Calculated properties

| Formula | Symmetry | System | Functional | Average Mössbauer isomer shift (IS) referenced to iridium metal [mm/s] |
|---|---|---|---|---|
| orthorhombic CuIr4B3 | Pmmm | Mössbauer hyperfine parameters of 193Ir | r2SCAN meta-GGA | -0.45 |
| RuIr6Cu | P4/mmm | 193Ir Mössbauer spectrum | r2SCAN meta-GGA | 0.29 |